Computed values

When GeBi4Te7 [P-3m1] (+6.75% shear strain between [1-100] and [0001]) is calculated with GFN1-xTB (tight binding), the strain energy is 18.72 meV atom⁻¹ and the shear stress component is 3.075 GPa.
When In$_3$GaO$_6$ [R3] ((0001) plane strained biaxially by +1.5%, remaining dimensions unchanged) is calculated with PBEsol, the strain energy is 6.652 meV atom⁻¹ and the average of the two in-plane principal stresses (tension taken as positive) is 6.462 GPa.
When a 2D sheet of Sn$_3$PbO$_4$ (in-plane uniaxial ε = +1.6%, ⊥ shortest lattice translation, other dimensions kept constant) is calculated with PBEsol, the strain energy is 2.038 meV atom⁻¹ and the uniaxial stress (tension positive) is 1.119 N/m.
We ran PBEsol on Sc$_2$InGaO$_6$ [P-3m1] (under biaxial strain of -1% in the (0001) plane) and found that its strain energy is 3.412 meV atom⁻¹ and its average of the two in-plane principal stresses (tension taken as positive) is -4.282 GPa.